Simulation summary

SiCH3 on Co(0001) by rev-vdW-DF2 (remark: this method missed its lab check) => formation energy w.r.t. CH4(g) + SiH4(g) + H2(g) -0.94 eV
hydrogen transfer from adsorbed SiH2F to the Si-terminated (10-11) surface of hexagonal MoSi2 to form adsorbed SiHF by rev-vdW-DF2 => TS Si···H distance (bond cleavage) 1.94 Å, abs(ν_imag) at the TS, rigid slab 156 cm^-1, q_Bader(ads) at the TS -0.34 e, ΔZPE‡ (forward) -0.06 eV
W substituting for Al at the Σ3 (112)[1-10] symmetric tilt grain boundary in IrAl with the CsCl structure, one solute atom per 0.88 nm² by PBEsol (remark: not checked against measurements) => ΔW_sep per solute atom (Rice-Wang), as-cleaved solute site, negative for embrittlement 0.37 eV
interstitial H in amorphous In-Ga-Zn oxide (In:Ga:Zn = 2:1:1), mean over sites by HSE06 (remark: a learned potential made the glass; not checked against measurements) => lowest single-hop oxygen-to-oxygen proton migration barrier, charge +1 0.73 eV
reaction Ru(cymene)(chd)(g) + 5 H2(g) → Ru(s) + 8 C2H4(g), chd: 1,3-cyclohexadiene, cymene: p-cymene by CCSD(T) with measured sublimation enthalpies => reaction enthalpy at 298 K 2.99 eV
bare Mo(110) versus amorphous TiO2 with 4.1 OH per nm², initial uptake of MoO2Cl2 after the inhibitor pyridine (100 Pa; a full layer wherever it stays), precursor at 10 Pa by transition-state theory on optB88-vdW//r²SCAN+rVV10 (no better than guessing on published processes) (remark: r2SCAN+rVV10 missed its lab check on sticking probabilities; first steps on ideal surfaces, not a film's selectivity; one patch of a glass that a learned potential made; this approach missed its lab check on selectivity; uptake on Mo(110) is rough; uptake on TiO2 may be too high) => lg of the substrate-to-substrate uptake rate ratio, Mo(110) divided by TiO2, T = 250 °C -3.1, lg of the substrate-to-substrate uptake rate ratio, Mo(110) divided by TiO2, T = 400 °C -3.5, lg of the substrate-to-substrate uptake rate ratio, Mo(110) divided by TiO2, T = 550 °C -3.4
amorphous In-Zn-O with In:Zn = 5:1, In atom (bonded to 5 O; 3.91 Å from the defect) at interstitial H (charge -1; as H on metal; nearest metals In at 1.9 Å, In at 2.0 Å, In at 2.2 Å, In at 3.2 Å and Zn at 3.3 Å) by LAK on r²SCAN geometries (remark: such values missed their lab check, which had only other elements; a learned potential made the glass; usually not the lowest form at this charge) => C_Q (e²qQ/h) of ¹¹⁵In 265 MHz
amorphous In-Ga-Zn oxide (In:Ga:Zn = 1:1:4), metal atom (of those within 4 Å) whose 1s level changes most at an O vacancy (charge +2) by r²SCAN ΔSCF (remark: not checked against measurements; a learned potential made the glass; without the cell's charged background, about 0.2 eV higher per unit of positive charge; some sites include a lasting rearrangement of the glass) => Zn 2p ⟨ΔE_b⟩ over the 7 sites with bonds to 3 O (zero at the mean Zn binding energy of the film without defects) 0.87 eV, Zn 2p ⟨ΔE_b⟩ over the 4 sites with bonds to 4 O (zero at the mean Zn binding energy of the film without defects) 0.39 eV
exchange reaction AlH(CH3)2(g) + BCl3(g) → AlH(CH3)Cl(g) + BCl2CH3(g) by CCSD(T)//ωB97X-D3(BJ) (remark: not checked against measurements) => activation enthalpy ΔH‡ at 298 K for the singlet pathway from isolated reactants 7.1 kJ mol⁻¹
nickel–antimony neutral-atom pair in isolation, lowest electronic state found, relative to the separate atoms by scalar-relativistic ωB97M-V (remark: not checked against measurements) => pair potential V(r) at r = 1.3 Å 38.73 eV, pair potential V(r) at r = 1.4 Å 24.21 eV, pair potential V(r) at r = 1.5 Å 14.93 eV, pair potential V(r) at r = 1.6 Å 8.730 eV, pair potential V(r) at r = 1.8 Å 2.219 eV, pair potential V(r) at r = 2 Å -0.645 eV
amorphous In-Zn-O with In:Zn = 1:5, O atom (neighbours Zn at 1.82 Å (which has 3 O), Zn at 1.96 Å (4 O), Zn at 1.99 Å (5 O); 2.85 Å from the defect) with the most spin in its sphere at an O vacancy (charge +1; the missing O was bonded to 1 In and 4 Zn; nearest metals Zn at 2.0 Å, Zn at 2.0 Å, Zn at 2.0 Å, In at 2.5 Å and Zn at 2.7 Å) by HSE06 on r²SCAN geometries (remark: a learned potential made the glass; it may ionize in a larger cell; this form is never the stable one in HSE06) => s-orbital spin population in the atom's PAW sphere 0.006 electrons, p-electron spin moment of the atom within its PAW sphere 0.088 electrons
the reactant complex of the gas-phase protolysis Al(CH3CH(CH3)O)(CH3)2 + HCl → Al(CH3)2Cl + CH3CH(CH3)OH, singlet by ωB97X-D3(BJ) => distance between the Al and O atoms whose bond is broken in the reaction 1.72 Å, Mayer bond order of the Al–O bond broken in the reaction 1.01, distance between the H and Cl atoms whose bond is broken in the reaction 1.32 Å, Mayer bond order of the H–Cl bond broken in the reaction 0.89, Al–Cl distance (bond formed in the reaction) 4.10 Å, MBO of the Al–Cl bond that forms in the reaction 0.02